RPBE//rev-vdW-DF2 run on reaction RuO(dmbd)* → Ru(dmbd)* + O* on Ru(10-15), dmbd: 2,3-dimethylbutadiene (remark: this method puts whole depositions too far uphill) finished: reaction energy (each species adsorbed separately) = -0.51 eV
rev-vdW-DF2//r2SCAN+rVV10 run on bare copper(111), reaction Mo(MeCp)(CO)2(NO) → Mo(MeCp)(CO)(NO)* + CO* (Mo(MeCp)(CO)2(NO) = dicarbonyl(methylcyclopentadienyl)(nitrosyl)molybdenum), 0.88 nm² cell (remark: not checked against measurements) finished: reaction energy (from the separated reactants to the adsorbed products) = -1.26 eV
r2SCAN+rVV10//rev-vdW-DF2 run on reaction Ti(CH3CH(CH3)O)2* → Ti(CH3CH(CH3)O)(CH3C(CH3)O)* + H* on Si-terminated C49-TiSi2(021) (axes a < c < b) (remark: this method puts whole depositions too far uphill; the surface itself rearranges) finished: reaction energy (each species adsorbed separately) = -0.45 eV
rev-vdW-DF2 run on dissociation of adsorbed C2H5 into adsorbed CH3CH and H on the Si/Ti-terminated Ti5Si3(0001) surface (remark: not checked against measurements; the program warned about an electronic state) finished: reaction energy (each species adsorbed separately) = -0.73 eV
r2SCAN+rVV10 run on Si(100)-(2×1), with one F on each dimer atom, etch step (*Si)2(*SiF)CF → the surface without it + CF2(g) (CF2 leaving, with its neighbour's F; C in place of the reacting Si atom), 1.18 nm² cell (remark: this method missed its lab check on desorption; for the first to leave a perfect terrace) finished: reaction energy (to the separated products) = 6.53 eV
rev-vdW-DF2 run on the reaction CH3CH2CH2* → CH3CH2CH* + H* on Ni/Si-terminated NiSi(111) (remark: not checked against measurements) finished: reaction energy (each species adsorbed separately) = 0.09 eV
RPBE//r2SCAN+rVV10 run on Ti(0001) with 0.8 Cl per nm² on its terrace, etch step *TiCl2 + *Cl → TiCl3(g) (the Ti is an adatom, and takes Cl from the terrace), 1.19 nm² cell (remark: not checked against measurements; its electronic state is in doubt; r2SCAN+rVV10's magnetism here may be an artefact) finished: reaction energy (to the adsorbed product in its lowest form found) = 0.25 eV
HSE06-D3(BJ)//r2SCAN+rVV10 run on a-TiO2 with an OH site density of 4.1 sites/nm², reaction O-H* + Ru(tmm)(CO)3 → O-Ru(CO)3(tmm·H)* (Ru(tmm)(CO)3 = tricarbonyl(trimethylenemethane)ruthenium) at a full inhibitor layer of bis(dimethylamino)dimethylsilane (bound by SiMe2(NMe2)2 + H* → SiC4H12N* + C2H7N; 2.0 per nm²), 1.46 nm² cell (remark: not checked against measurements; one patch of a glass that a learned potential made) finished: reaction energy (from the separated reactants to the adsorbed products) = -0.23 eV
r2SCAN+rVV10 run on otherwise adsorbate-free Si(001)-(2×1) capped by one monolayer of Ge, reaction Ge2H5* → GeH2* + GeH3* (decomposition of an adsorbed fragment; the group's GeH3 moves to a surface Ge atom that is three or more bonds from its site, and its Ge atom bonds to a surface Ge atom that is bonded to its site) at the two atoms of one dimer (Ge-Ge2H5 and Ge-H), 2.36 nm² cell (remark: not checked against measurements) finished: reaction energy (to the product, at the best site found) = -0.46 eV
optB88-vdW//rev-vdW-DF2 run on the reaction IrH(CO)3* + H* → Ir(CO)3* + H2* on Al/Ir-terminated IrAl(110) (remark: this method puts whole depositions too far uphill) finished: reaction energy (each species adsorbed separately) = 0.53 eV
optB88-vdW//rev-vdW-DF2 run on the reaction MoCl5* → MoCl4* + Cl* on Mo(110) precovered with 23.2 B per nm², 1.12 nm² cell (remark: this method puts whole depositions too far uphill; an adsorbed state may be short-lived) finished: reaction energy (each species adsorbed separately) = -3.07 eV
RPBE//rev-vdW-DF2 run on reaction of adsorbed cyclo[CCCH2CHCHCHCH2CH] with adsorbed O to adsorbed cyclo[CCCH2CHCHCCH2CH] and OH on Rh(111) (remark: not checked against measurements) finished: reaction energy (each species adsorbed separately) = 0.42 eV
rev-vdW-DF2//r2SCAN+rVV10 run on clean In2O3(111), bixbyite (D5_3) structure, ligand transfer O* + COF2 → O-COF* + F*, which hands F to a top In atom (originally bonded to 5 O), 1.78 nm² cell (remark: not checked against measurements; the ligand ends on another atom) finished: reaction energy (from the separated reactants to the product, at the best site found) = -2.17 eV
r2SCAN+rVV10//rev-vdW-DF2 run on CHCHCHCHCH(ads) → CHCHCHCHC(ads) + H(ads) on the Ir(111) surface (remark: not checked against measurements) finished: reaction energy (each species adsorbed separately) = -0.40 eV
optB88-vdW//rev-vdW-DF2 run on the reaction SiN(C(CH3)(NCH3))(CH3)* → Me-amd* + Si* on Si-terminated IrSi(011) (axes b < a < c), Me-amd: N,N'-dimethylacetamidinate (remark: not checked against measurements) finished: reaction energy (each species adsorbed separately) = 0.33 eV
ωB97M-V//r2SCAN+rVV10 run on amorphous Si3N4 with 4.3×10¹⁴ cm⁻² NH2 and 4.3×10¹⁴ cm⁻² NH, reaction N-[C2H6ClSi]* + HfCl4 → N-HfCl3* + [C2H6ClSi]Cl at a full inhibitor layer of dichlorodimethylsilane (bound by SiMe2Cl2 + H* → SiC2H6Cl* + HCl; 2.6 per nm²), 1.16 nm² cell (remark: not checked against measurements; its edge-sharing tetrahedra may be unusually reactive; one patch of a glass that a learned potential made; the slab has a lower form) finished: reaction energy (from the separated reactants to the adsorbed products) = 0.27 eV, reaction energy (from the separated reactants to the separated products) = 0.67 eV